First-principles data

compound; method; remark; result
bond cleavage in Mo(NH₃)F* yielding Mo(NH₃)* and F* on the Mo/N-terminated (001) facet of β-phase Mo₂N; rev-vdW-DF2; -; "Mo-F distance in the transition state (breaking bond) 3.24 Å; magnitude of the transition state's imaginary frequency (rigid slab) 56 cm-1; net Bader charge on the adsorbate in the transition state -0.45 e; zero-point correction to the forward barrier -0.01 eV"
Mo(110) surface reaction step MoOF₄(s) + AlH₃(s) → AlH₃F(s) + MoOF₃(s), with (s) denoting an adsorbed surface species; rev-vdW-DF2; "a reactant or product has no intact minimum; further bonds break past the saddle"; "Mo-F distance in the transition state (breaking bond) 2.19 Å; F-Al distance in the transition state (forming bond) 2.16 Å; magnitude of the transition state's imaginary frequency (rigid slab) 155 cm-1; net Bader charge on the adsorbate in the transition state -2.16 e; zero-point correction to the forward barrier -0.03 eV"